Calculated properties

* the gas-phase reaction AsMe2(NEt2) → AsMe2 + NEt2: PBE0-D3(BJ) d(As-N) to the leaving ligand in the reactant 1.855 Å, total Wiberg-Mayer bond order to the leaving ligand 0.90, reciprocal of the compliance constant of the bond that breaks 277 N/m, atoms-in-molecules (AIM) charge on the leaving ligand in the reactant -0.49 e, ΔE$_{elec}$ for dissociation into unrelaxed fragments 252 kJ mol⁻¹